Calculated properties

Calculations on YGe(001)/K2Te(110) with r2SCAN+rVV10 with HSE06 band edges (remark: this method failed a lab check: a barrier's change between two metals on one substrate) yield an electron barrier of 0.746 eV and a hole barrier of 2.04 eV.
Calculations on In(110)/trigonal SiO2(01-11) with r2SCAN+rVV10 with HSE06 band edges (remark: this method failed a lab check: a barrier's change between two metals on one substrate) yield an electron barrier of 3.16 eV and a hole barrier of 4.71 eV.
With r2SCAN+rVV10 with HSE06 band edges, we obtain for Ta(100)/cubic ZnS(100), lattice match 2 (remark: this method failed a lab check: a barrier's change between two metals on one substrate) an electron barrier of 1.60 eV and a hole barrier of 1.80 eV. In the lab, Ta on ZnS shows a Schottky barrier for electrons of 1.1 eV (300 K, n-type, highest reported value).
With r2SCAN+rVV10 with HSE06 band edges, we obtain for V(110) bonded to HfO2(100) (polar orthorhombic hafnia structure) an electron barrier of 1.51 eV.
Calculations on a ZrSi2/CdSe(10-10) Schottky junction with r2SCAN with HSE06 band edges (remark: this method failed a lab check: a barrier's change between two contacts on one III–V crystal; this method failed a lab check: a barrier's change between two nitrides or other such compounds on Si or Ge) yield an electron barrier of -0.236 eV and a hole barrier of 1.65 eV.
With r2SCAN+rVV10 with HSE06 band edges, we obtain for 1L-ZrSe3 contacted by Pt(111) (remark: the sheet didn't stay whole; this method failed a lab check: a barrier's change between two contacts, against spectra) an electron barrier of 0.337 eV and a hole barrier of 0.887 eV.
Calculations on Pt(111)/MgTi2O5(001) with r2SCAN+rVV10 with HSE06 band edges (remark: this method failed a lab check: a barrier's change between two metals on one substrate) yield an electron barrier of 1.28 eV and a hole barrier of 3.17 eV.
Calculations on hexagonal Co(0001)/CaF2(111) with r2SCAN+rVV10 with HSE06 band edges (remark: this method failed a lab check: a barrier's change between two metals on one substrate) yield an electron barrier of 3.64 eV and a hole barrier of 5.85 eV.
Calculations on EuSi2 on SiGe(001) with r2SCAN with HSE06 band edges yield an electron barrier of 0.805 eV and a hole barrier of 0.230 eV.
With r2SCAN with HSE06 band edges, we obtain for Pt2Ge on InGaAs2(110) (remark: this method failed a lab check: a barrier's change between two contacts on one III–V crystal; this method failed a lab check: a barrier's change between two nitrides or other such compounds on Si or Ge) an electron barrier of 0.0638 eV and a hole barrier of 0.455 eV.
Calculations on HoTe(100)/BaZrO3(100) with r2SCAN+rVV10 with HSE06 band edges (remark: this method failed a lab check: a barrier's change between two metals on one substrate; 4f levels left out) yield an electron barrier of 0.0608 eV and a hole barrier of 4.62 eV.
With r2SCAN+rVV10 with HSE06 band edges, we obtain for 1L-MoS2 contacted by Sb(0001) (remark: this method failed a lab check: a barrier's change between two contacts, against spectra) an electron barrier of 0.201 eV and a hole barrier of 1.88 eV.
Calculations on PtAl(100)/AlGaN2(010) [wurtzite (10-10)] with r2SCAN+rVV10 with HSE06 band edges (remark: this method failed a lab check: a barrier's change between two metals on one substrate) yield an electron barrier of 2.08 eV and a hole barrier of 2.31 eV.
With r2SCAN+rVV10 with HSE06 band edges, we obtain for SrRuO3(100)/BeTe(110) (remark: this method failed a lab check: a barrier's change between two metals on one substrate) an electron barrier of 1.72 eV and a hole barrier of 0.663 eV.
Calculations on YbSi2(10-11)/MgI2(0001), lattice match 2 with r2SCAN+rVV10 with HSE06 band edges (remark: this method failed a lab check: a barrier's change between two metals on one substrate) yield an electron barrier of 1.20 eV and a hole barrier of 2.94 eV.
With r2SCAN+rVV10 with HSE06 band edges, we obtain for La2BiO2(101)/cubic CdS(110) (remark: this method failed a lab check: a barrier's change between two metals on one substrate) an electron barrier of 0.641 eV and a hole barrier of 1.47 eV.